Relaxed structures from a DFT study of Mg on Si's site next to Ti on Si's site in SiC (P63mc); 4H polytype, on the Si site with 4 C at 1.88 to 1.89 Å

They can include metastable forms, forms that only their symmetry keeps from distorting, and reference structures, such as a clean host or a free molecule. Many lattices were held, and may come from another functional. Learned potentials proposed many of the starting structures, and made any amorphous part.

A supercell with the defect (80 C, 1 Mg, 78 Si and 1 Ti atoms, charge -2), relaxed in r2SCAN:
160
Lattice="-6.1558 10.6622 0 7.6948 -2.6655 -10.0772 -12.3116 -5.3311 0" pbc="T T T"
C -6.158 -5.327 -8.188
C -3.084 -5.332 -8.189
C -7.696 -2.668 -8.188
C -4.616 -2.662 -8.191
C -1.537 -2.664 -8.188
C 1.54 -2.669 -8.191
C 4.616 -2.667 -8.189
C -9.229 -0.001 -8.189
C -6.155 -0.001 -8.19
C -3.073 0.004 -8.189
C 0.004 0.002 -8.186
C 3.076 -0.004 -8.191
C -10.776 2.664 -8.188
C -7.697 2.666 -8.196
C -1.531 2.667 -8.185
C 1.542 2.666 -8.189
C -6.158 5.333 -8.195
C 0.002 5.33 -8.186
C -4.611 2.671 -8.086
C -3.077 5.33 -8.003
Si -4.621 -6.221 -7.56
Si -6.154 -3.553 -7.558
Si -3.076 -3.552 -7.561
Si 0.006 -3.559 -7.563
Si -7.694 -0.888 -7.56
Si -4.613 -0.884 -7.56
Si -1.536 -0.888 -7.559
Si 1.537 -0.9 -7.563
Si 4.614 -0.898 -7.564
Si -9.234 1.779 -7.563
Si -6.152 1.781 -7.553
Si -0.002 1.78 -7.557
Si 3.074 1.772 -7.562
Si -7.687 4.446 -7.568
Si 1.534 4.446 -7.561
Si -0.008 7.103 -7.56
Si -3.07 1.787 -7.548
Si -4.6 4.46 -7.527
Si -1.556 4.453 -7.54
Si -3.079 7.086 -7.543
C -7.699 -6.218 -5.669
C -9.239 -3.557 -5.671
C -6.155 -3.551 -5.666
C -3.079 -3.553 -5.669
C -10.769 -0.889 -5.661
C -7.696 -0.888 -5.67
C -4.616 -0.885 -5.667
C -1.54 -0.89 -5.665
C 1.532 -0.89 -5.665
C -12.314 1.776 -5.659
C -9.234 1.777 -5.667
C -6.166 1.772 -5.659
C -3.068 1.778 -5.651
C 0.002 1.775 -5.659
C -10.777 4.443 -5.666
C -7.694 4.44 -5.673
C -6.153 7.105 -5.665
C -4.637 4.441 -5.623
C -1.519 4.432 -5.633
C -3.08 7.13 -5.638
Si -7.7 -2.665 -5.05
Si -9.227 5.329 -5.051
Si -3.078 5.333 -5.05
Si -6.164 -5.33 -5.041
Si -4.616 -2.661 -5.026
Si -1.534 -2.67 -5.042
Si -12.309 -0.002 -5.029
Si -9.231 0 -5.039
Si -6.156 0.003 -5.04
Si -3.076 0.005 -5.037
Si -0.003 -0.002 -5.037
Si 3.07 -0.005 -5.047
Si -10.773 2.665 -5.043
Si -7.694 2.666 -5.039
Si -4.62 2.665 -5.036
Si -1.533 2.666 -5.024
Si 1.538 2.664 -5.038
Si -6.158 5.329 -5.028
Si -4.617 7.998 -5.032
Si -1.544 7.999 -5.035
C -9.249 -5.336 -3.165
C -7.709 -2.661 -3.184
C -9.231 0.002 -3.15
C -6.155 0.006 -3.168
C -3.079 0.006 -3.164
C -13.852 2.663 -3.153
C -10.763 2.666 -3.158
C -7.692 2.666 -3.154
C -12.329 5.328 -3.156
C -9.218 5.323 -3.181
C -7.688 7.988 -3.166
C -10.778 -2.666 -3.15
C -4.618 -2.661 -3.144
C -12.305 0.005 -3.14
C -0.008 -0.004 -3.148
C -4.617 2.66 -3.145
C -1.538 2.664 -3.139
C -6.157 5.331 -3.141
C -3.076 5.329 -3.149
C -4.62 7.996 -3.144
Si -10.783 -4.445 -2.518
Si -7.721 -4.423 -2.541
Si -12.315 -1.775 -2.513
Si -9.236 -1.776 -2.514
Si -6.181 -1.767 -2.508
Si -3.057 -1.768 -2.502
Si -13.853 0.886 -2.516
Si -10.766 0.892 -2.512
Si -7.687 0.889 -2.513
Si -4.617 0.879 -2.519
Si -1.547 0.886 -2.508
Si -12.308 3.537 -2.525
Si -15.389 3.553 -2.521
Si -9.225 3.558 -2.518
Si -6.153 3.552 -2.517
Si -3.08 3.552 -2.518
Si -10.758 6.204 -2.534
Si -7.696 6.221 -2.517
Si -4.614 6.217 -2.518
Si -6.159 8.879 -2.51
C -6.329 -1.687 -0.7
C -12.31 3.413 -0.669
C -10.687 6.054 -0.736
C -13.978 6.3 -0.69
C -9.063 8.977 -0.693
C -10.802 -4.442 -0.624
C -12.324 -1.766 -0.621
C -9.288 -1.762 -0.621
C -13.864 0.867 -0.62
C -10.763 0.881 -0.62
C -7.701 0.913 -0.62
C -4.618 0.88 -0.626
C -1.533 0.92 -0.616
C -9.204 3.534 -0.624
C -3.085 3.548 -0.622
C -15.377 3.555 -0.627
C -6.148 3.553 -0.622
C -7.671 6.219 -0.623
C -4.606 6.218 -0.622
C -6.119 8.88 -0.618
Si -13.853 -2.655 0
Si -10.794 -2.661 -0.003
Si -7.721 -2.624 -0.026
Si -12.309 0.005 -0.003
Si -9.232 0.002 -0.003
Si -6.175 -0.017 -0.019
Si -3.062 -0.014 -0.016
Si -0.015 -0.003 -0.003
Si -13.851 2.644 -0.004
Si -4.619 2.649 -0.005
Si -16.913 2.667 -0.003
Si -10.754 2.657 -0.007
Si -7.688 2.663 0
Si -15.409 5.343 -0.013
Ti -12.316 5.338 -0.048
Si -9.215 5.315 -0.01
Si -6.149 5.333 -0.003
Si -3.082 5.318 0
Mg -10.776 8.01 -0.017
Si -7.689 8.014 -0.014
